Computed values

Compound  Symmetry  Theory  Calculated band gap [eV]
F6 Ga1 K1 Mg2  R3m, #160  TASK  6.26
sodium hexafluorophosphate (NaPF6)  P-31c, #163  HSE06  10.04